Calculations on a Ga atom (with a share of the trapped electrons; neighbours O at 1.89, 1.95, 2.01 and 2.06 Å; nearest metal Ga at 2.48 Å; 1.63 Å from the defect) at an O vacancy with one H 2.9 Å away (charge -1; as H on metal; the missing O was bonded to 3 Ga; the metals nearest to the vacant site are Ga at 1.6 Å, Ga at 1.6 Å, Ga at 2.1 Å, Ga at 3.4 Å and Ga at 3.4 Å) in amorphous Ga-Zn oxide (Ga:Zn = 5:1) with LAK ΔSCF on r2SCAN geometries (remark: not checked against measurements; a learned potential made the glass; metals trap two of the electrons; without the cell's charged background, about 0.2 eV higher per unit of positive charge) yield a Ga 2p core-level shift (CLS) from the mean Ga binding energy in the pristine film of -0.73 eV.
Calculations on the reaction MoCp2Cl2* → MoCp2Cl* + Cl* on Mo(110) precovered with 5.7 CH3 per nm² (1.75 nm² surface supercell) with harmonic transition-state theory on RPBE//rev-vdW-DF2 (remark: any barrier to entering the layer is left out; may be too fast, as any rise to the separated fragments isn't counted) yield a common logarithm of the reaction probability per surface collision from the gas phase at 300 °C, layer blocking not included of -20.4.
With RPBE//rev-vdW-DF2, we obtain for the reaction Rh(C2H4)2(Cp)* → Rh(C2H4)2* + (Cp)* on Rh(111) precovered with 3.8 NH per nm² (1.57 nm² surface supercell) (remark: only an estimate, as no saddle converged; the reactant is unbound in this method, so this means little) an activation energy from the adsorbed reactant of 1.06 eV.
Calculations on a V adatom on W(100) with transition-state theory on PBEsol with r2SCAN+rVV10's prefactor (remark: the same calculation in r2SCAN+rVV10 missed its lab check on barriers) yield a site-to-site jump frequency per path along the second-easiest direction at 25 °C of 2e-21 s⁻¹, a site-to-site jump frequency per path along the second-easiest direction at 100 °C of 1.2e-14 s⁻¹, a site-to-site jump frequency per path along the second-easiest direction at 250 °C of 6.7e-07 s⁻¹ and a site-to-site jump frequency per path along the second-easiest direction at 400 °C of 0.013 s⁻¹.
Calculations on a C atom (in a molecule with no bond to the surface; bonded to 3 H and O; one of 3 alike) of intact adsorbed Si(nPr)(OMe)3 on α-cristobalite SiO2(101) with 2.4 OSiMe3 and 2.4 OH per nm² (coverage 0.61 per nm²) with PBEsol ΔSCF on r2SCAN+rVV10 geometries (remark: its lab check passed, but had no case like this; one of several forms of this termination) yield a C 1s core ionization energy (relative to the vacuum level of the surface with no adsorbate, calibrated using one experimental peak) of 291.11 eV.
With LAK on r2SCAN geometries, we obtain for an O atom (bonded to 2 In and 1 Ga at 1.85 to 2.12 Å) in a-InGaO (In:Ga = 1:2) (defect-free, melt-quenched sample 4) (remark: such values missed their lab check; a learned potential made the glass) a nuclear quadrupole coupling constant C_Q of ¹⁷O of 4.79 MHz.
Calculations on Te at a substitutional site neighboring Ge at a substitutional site (Te_Si–Ge_Si) in diamond cubic Si (M_tot = 0 μ_B at q = +2, M_tot = 1 μ_B at q = +1) with DD-r2SCAN (remark: such barriers missed their lab check, and real ones can be far lower) yield a Marcus barrier for electron capture in charge state +2 of 1.58 eV.
Calculations on HfO2:La (Pca2₁, 6.25% cation-site substitution, 1.56% of O sites vacant for charge balance) ((001) film, -2% biaxial strain, Hf30La2O63 SQS cell, homogeneous polarization switching via the tetragonal phase) with r2SCAN+rVV10 (remark: not checked against measurements; the tetragonal structure is distorted) yield a ΔEsw (switching barrier) of 80.8 meV per formula unit, a relative energy of the reversed state (initial state = 0, dopants not redistributed) of 54.3 meV per formula unit and a spontaneous polarization Ps (half the switched charge along c) of 52.8 μC cm⁻².
Calculations on diffusion of H along the (11-21)[1-100] symmetric tilt GB in hcp Ti with r²SCAN (remark: this method missed its lab check) yield a ΔE_sub of H relative to the most stable H state there of 1.44 eV and a ΔE(H_i) relative to the most stable H state there of 0.00 eV.
Calculations on diffusion of the pair of substitutional Mo and a vacancy on Si sites along the (011) twin boundary in MnP-type NiSi with GGA-PBEsol (remark: not checked against measurements) yield a segregation energy of the defect from the NiSi lattice interior (negative = trapped at the boundary) of -0.66 eV.
With LAK on r2SCAN geometries, we obtain for an O atom (bonded to 3 Ga at 1.87 to 2.00 Å) in a-InGaO (In:Ga = 1:5) (defect-free, melt-quenched sample 3) (remark: such values missed their lab check; a learned potential made the glass) a nuclear quadrupole coupling constant C_Q of ¹⁷O of 4.90 MHz.
With PBEsol ΔSCF on r2SCAN+rVV10 geometries, we obtain for an Al atom (in C2H6Al; bonded to 2 C, and to 2 O of the surface) of the adsorbed product of the step O-H* + AlMe3 → O-AlMe2* + CH4 on hydroxylated bixbyite Y2O3(111), with 3.1 bridging OH per nm² (coverage 0.52 per nm²) (remark: not checked against measurements; the product may have lower forms) an Al 2p3/2 binding energy shift relative to Al bonded to 3 C in gas-phase trimethylaluminum of -2.80 eV.